formula; symmetry; functional; H-s PDOS at EF [per eV per atom of any kind]
PtMgNaH6; #216; r2SCAN; 0.100
CuMgNa2H6; #225; r2SCAN; 0.106
RuMgScH6; #216; r2SCAN; 0.039
Pd2NaH2; #166; r2SCAN; 0.050
Mg2RhH6; Fm-3m; r2SCAN; 0.093
Pd2KH2; #164; r2SCAN; 0.049